DFT-PBEsol predicts that a neutral vacancy on the Cr sublattice (V_Cr) in rhombohedral Cr2O3 (space group R-3c) (40-atom cell) has a M_tot per cell of 0.000 μ_B and a largest local spin magnetic moment μ_spin of 2.171 μ_B. DFT (LDA) gives Ag-site Mg (Mg_Ag) in orthorhombic Rb2AgSb (space group Cmcm) (25% Mg) (remark: doubtful) a M_tot per cell of 0.004 μ_B and a largest local spin magnetic moment μ_spin of 0.000 μ_B. DFT-PBE predicts that Mg-site Bi (Bi_Mg) in cubic perovskite KMgF3 (25% Bi) has a M_tot per cell of 1 μ_B and a largest local spin magnetic moment μ_spin of 0.291 μ_B. PBE+D3(BJ) predicts that S-site I (I_S) in trigonal Mo2SSe2Te (space group P3m1) (1 in 4) (remark: doubtful) has a M_tot per cell of 0.213 μ_B and a largest local spin magnetic moment μ_spin of 0.051 μ_B. DFT-PBE gives Zn-site Ag (Ag_Zn) (site 3 of 3) in monoclinic ordered Mg0.4Zn0.6Te (space group Cm) (1 in 9) (remark: doubtful) a M_tot per cell of 0.000 μ_B and a largest local spin magnetic moment μ_spin of 0.000 μ_B. DFT-PBEsol gives O-site N (N_O) in tetragonal SiO2 (space group I41/amd) (25% N) a M_tot per cell of 1 μ_B and a largest local spin magnetic moment μ_spin of 0.394 μ_B. DFT-PBE predicts that a neutral F interstitial defect (F_i) in rutile SnO2 (space group P42/mnm) (24-atom cell) has a M_tot per cell of 1 μ_B and a largest local spin magnetic moment μ_spin of 0.334 μ_B. DFT-HSE06 gives Fe-site Ga (Ga_Fe) in orthorhombic HFeO2 (space group Pmn21) (1 in 8) a M_tot per cell of 7 μ_B and a largest local spin magnetic moment μ_spin of 0.903 μ_B. DFT-PBE gives N-site O (O_N) in orthorhombic BN (space group Cmc21) (under +1.6% of biaxial strain in the (11-20) plane, 1 in 16) a M_tot per cell of 1 μ_B and a largest local spin magnetic moment μ_spin of 0.926 μ_B. DFT (LDA) predicts that O-site N (N_O) (next to 2 Zr) in tetragonal Ba2ZrSnO6 (space group P4/mmm) (1 in 24) has a M_tot per cell of 1 μ_B and a largest local spin magnetic moment μ_spin of 0.603 μ_B. DFT-PBEsol predicts that a neutral Ti-on-Ni antisite in MgNiTi2O6 (space group R3) (40-atom cell) has a M_tot per cell of 4 μ_B and a largest local spin magnetic moment μ_spin of 1.241 μ_B. rev-vdW-DF2 gives Sn-site Nb (Nb_Sn) in trigonal SnZrS2Se2 (space group P3m1) (1 in 4) (remark: doubtful: the moment doesn't fit the electron count, so bands are partly filled on this k-mesh) a M_tot per cell of 0.557 μ_B and a largest local spin magnetic moment μ_spin of 0.237 μ_B. PBE+D3(BJ) predicts that a neutral vacancy on the Mo sublattice (V_Mo) (site 1 of 4) in trigonal MoSSe (space group P3m1) (36-atom cell) (remark: doubtful) has a M_tot per cell of 0.205 μ_B and a largest local spin magnetic moment μ_spin of 0.068 μ_B. DFT-PBEsol gives a neutral P vacancy in a sheet of Cu2WP2Cl2 (28-atom cell) (remark: doubtful: the moment doesn't fit the electron count, so bands are partly filled on this k-mesh) a M_tot per cell of 0.500 μ_B and a largest local spin magnetic moment μ_spin of 0.110 μ_B. DFT-PBE predicts that F-site O (O_F) in LiF (1 in 27) has a M_tot per cell of 1 μ_B and a largest local spin magnetic moment μ_spin of 0.733 μ_B. vdW-DF-C09 gives C substituting for N (4-fold site) in TiGeN2O (space group Cm) (8.33% C) a M_tot per cell of 1 μ_B and a largest local spin magnetic moment μ_spin of 0.528 μ_B. revPBE predicts that a neutral vacancy on the P sublattice (V_P) (site 2 of 3) in rhombohedral Ga3AlP3As (space group R3m) (32-atom cell) (remark: doubtful) has a M_tot per cell of 0.120 μ_B and a largest local spin magnetic moment μ_spin of 0.009 μ_B. DFT-PBE predicts that Br-site Te (Te_Br) in orthorhombic AuBr (space group Fddd) (under +2% of biaxial strain in the (110) plane, 1 in 16) has a M_tot per cell of 1 μ_B and a largest local spin magnetic moment μ_spin of 0.279 μ_B. DFT-r2SCAN gives C-site B (B_C) in calcite-type CoCO3 (12.5% B) (remark: not the ground state) a M_tot per cell of 25 μ_B and a largest local spin magnetic moment μ_spin of 2.789 μ_B. DFT-PBE predicts that Cl-site Se (Se_Cl) (site 2 of 4) in monoclinic BaMgF2Cl2 (space group Cm) (1 in 8) has a M_tot per cell of 0.999 μ_B and a largest local spin magnetic moment μ_spin of 0.431 μ_B. DFT (LDA) gives a neutral vacancy on the Al sublattice (V_Al) in orthorhombic ordered Sc0.5Al0.5N (space group Pna21) (32-atom cell) a M_tot per cell of 3 μ_B and a largest local spin magnetic moment μ_spin of 0.671 μ_B. LAK gives Si-site B (B_Si) (site 2 of 2) in monoclinic GeSi2N4 (space group Cc) (1 in 8) a M_tot per cell of 1 μ_B and a largest local spin magnetic moment μ_spin of 0.108 μ_B. DFT-PBE predicts that a neutral H interstitial in Na3AuS2 (space group R-3c) (24-atom cell) has a M_tot per cell of 1 μ_B and a largest local spin magnetic moment μ_spin of 0.399 μ_B. SCAN predicts that Pd substituting for Li in LiOH (space group P4/nmm) (under -1% of biaxial strain in the (001) plane, 1 in 8) has a M_tot per cell of 1 μ_B and a largest local spin magnetic moment μ_spin of 0.745 μ_B. DFT-PBE predicts that S substituting for N (site 1 of 2) in Li16Nb2N8O (space group R-3) (1 in 8) has a M_tot per cell of 1 μ_B and a largest local spin magnetic moment μ_spin of 0.273 μ_B. PBE+D3(BJ) predicts that Se-site P (P_Se) (site 3 of 3) in trigonal In2Ga2Se3Te (space group P3m1) (16.7% P) (remark: doubtful) has a M_tot per cell of 0.102 μ_B and a largest local spin magnetic moment μ_spin of 0.024 μ_B. PBEsol+U gives Fe-site In (In_Fe) in calcite-type FeBO3 (1 in 8) a M_tot per cell of 5 μ_B and a largest local spin magnetic moment μ_spin of 4.249 μ_B. DFT-PBEsol gives a neutral native Cr interstitial (Cr_i) in rhombohedral CrFeO3 (space group R-3) (40-atom cell) a M_tot per cell of 10 μ_B and a largest local spin magnetic moment μ_spin of 3.385 μ_B. DFT-PBE gives a neutral vacancy on the P sublattice (V_P) in B3 AlP (54-atom cell) (remark: doubtful: the moment doesn't fit the electron count, so bands are partly filled on this k-mesh) a M_tot per cell of 0.750 μ_B and a largest local spin magnetic moment μ_spin of 0.038 μ_B. PBE0 predicts that O-site F (F_O) (next to 4 Mg and 2 Zn) in monoclinic Mg5ZnO6 (space group C2/m) (1 in 12) (remark: doubtful) has a M_tot per cell of 0.000 μ_B and a largest local spin magnetic moment μ_spin of 0.000 μ_B. PBE+D3(BJ) predicts that a neutral vacancy on the H sublattice (V_H) in alpha-NaH2N (space group Fddd) (32-atom cell) has a M_tot per cell of 1 μ_B and a largest local spin magnetic moment μ_spin of 0.810 μ_B. DFT-PBEsol gives a neutral vacancy on the Ti sublattice (V_Ti) in rutile (TiO2) (24-atom cell) (remark: doubtful: the moment doesn't fit the electron count, so bands are partly filled on this k-mesh) a M_tot per cell of 3.753 μ_B and a largest local spin magnetic moment μ_spin of 0.665 μ_B.